DFT results

According to r²SCAN, a (010) slab of orthorhombic AuPd2As6 (Pca21) has an adsorption energy of whole H2S in r2SCAN of -0.14 eV. According to r²SCAN, a (30-31) slab of hexagonal trinickel silicide (P63/mmc) (without spin polarization) has a work function of 4.86 eV. According to r²SCAN, As2Te2Se (R-3m) has a holes' distance to the next band at their edge of 0.97 eV. According to r²SCAN, orthorhombic Co4UTh7Si10 (Amm2) has a density of 8.58 g/cm³, an energy above competing phases of 83 meV/atom, a cohesive energy of 5.78 eV/atom and a states at Fermi level of 0.53 per eV per atom. At the r²SCAN level, the (110) surface of VP2 (I4/mcm) shows a work function of 5.49 eV. At the r²SCAN level, a (103) slab of tetragonal ZnTa5 (P4/mmm) shows a work function of 4.68 eV. At the RPBE level, orthorhombic Pd2Mn3 (Pmmm) (remark: on (110)) shows a potential of zero charge in RPBE of -0.57 V and a double layer's capacitance in RPBE of 22.8 μF/cm². At the r2SCAN+D4 level, a (001) slab of tetragonal yttrium oxytelluride (I4/mmm) (remark: may be polar) shows a surface energy of 1.79 J/m2. At the HSE06 level, cubic SnK4F3 (I-43m) shows a theoretical least direct gap of 2.77 eV and a theoretical band gap with spin-orbit coupling of 2.73 eV. According to r²SCAN, tetragonal PbPd2Nd2 (P4/mbm) has a volume of 24.1 Å³/atom. At the HSE06 level, orthorhombic InBiSrBaSeS4 (Cmc21) shows a theoretical least direct gap of 2.58 eV and a theoretical band gap with spin-orbit coupling of 2.09 eV. According to PBEsol, Hf (I-43d) has a formation energy of 0.10 eV/atom. At the r²SCAN level, a (02-21) slab of rhombohedral InZn13AsS13 (R3) (remark: may be polar) shows a surface energy of 0.73 J/m2. According to DD-RSH-CAM, RbW2O4F5 (P2/c) has a theoretical band gap by DD-RSH-CAM of 6.75 eV. According to HSE06, ReTeS (F-43m) has a theoretical band gap of 0.60 eV. According to r²SCAN, monoclinic VTi7Hf2N10 (Pm) (without spin polarization) has a volume of 9.9 Å³/atom.